Computed values

atomic C adlayer on Ru(101̄5) (slab area 1.35 × 10⁻¹⁴ cm² per cell) was studied in rev-vdW-DF2 (remark: lies above a mixture of thinner and denser layers in rev-vdW-DF2), where its average formation energy per adsorbate at a coverage of 5.9 nm⁻², relative to gas-phase CH₄ and H₂ equals 1.30 eV.